LDA run on CN₂Ti₂V (P3m1), (11-20) slab, 8.9-Å-thick slab finished: work function Φ = 3.9 eV
r²SCAN run on S₃Se₃Sn₂Ta, neutral V_Sn defect (next to 2 S and 4 Se) in a sheet, 27-atom simulation cell (remark: doubtful) finished: work function Φ = 6.3 eV